Simulation summary

crystal & space group & system & method & remark & result \\
\hline
CdI2-type SnSe₂ & - & -0.75% uniaxial strain along [1-100] & PET-OMat-S+D3(BJ) (machine-learned potential) & - & lowest Γ-point phonon frequency excluding acoustic modes (imaginary reported as negative) 118.0 cm-1 \\
NiPd & #129 & - & DFT-PBEsol & without LO-TO splitting & maximum zone-center phonon frequency (no LO-TO splitting) 263 cm-1 \\
Th₃Si₂ & #127 & +2% biaxial strain in the (100) plane & DFT (r2SCAN) & without LO-TO splitting & maximum zone-center phonon frequency (no LO-TO splitting) 311 cm-1 \\
SiSn & #160 & - & DFT-PBE & - & V/N 28.3 Å³ per atom \\